First-principles data

Crystal & Space group & Case & Theory & Remark & Result \\
\hline
Ag2SnBiTe4 & P2/m, no. 10 & Si(Bi) defect, 1 in 4 & HISS & doubtful & density of states within about 0.4 eV of the Fermi energy 0.220 states/eV per atom \\
LaNi2Zn5 & - & (010) film, about 7 Å thick (on the ordered crystal's own axes), with Hg for the outermost Zn & LDA & - & work function Φ 4.29 eV \\